First-principles data

With GGA-PBEsol, we obtain for a Si-for-In substitution in intermetallic CaYAgIn (space group F4̄3m) (1 out of 8) a substitution energy of -0.31 eV.
Calculations on the (001) surface of intermetallic Ru₃Rh₂CoAl₆ (space group Immm) (6.3 Å slab) with HSE yield a work function of 4.74 eV.
Calculations on Sb₃Se₄ (space group R3̄m) with r²SCAN+D3(BJ) yield a density of states within about 0.2 eV of the Fermi level of 0.407 states/eV per atom.
Calculations on the (11-20) surface of CdHgTe2 (space group P3m1) (4.6 Å film) with HSE yield a mean distance to the nearest neighbour of 2.746 Å, a distance between the film's outermost nuclei of 2.779 Å and a shortest distance between two atoms of 2.735 Å.
With PET-OMat-S (machine-learned potential), we obtain for Nb substituting for Sc (next to 6 Ag, 2 Bi and 6 Sc) in Sc6Ag5Bi (space group C2/m) (1 in 12) a substitution energy of 1.67 eV.
With r²SCAN, we obtain for the (010) surface of intermetallic TiRh₆Al₅ (space group Cmmm) (12.6 Å slab) a theoretical band gap of 0.00 eV.
Calculations on Sn₂SiGe₂ (space group C2/m) with vdW-DF-cx yield a density of states within about 0.2 eV of the Fermi level of 0.505 states/eV per atom.
With HSE, we obtain for a Si-for-Ga substitution (10-fold site) in intermetallic ScIr₂Ga₄ (space group R3̄m) (1 out of 16) a substitution energy of -0.42 eV.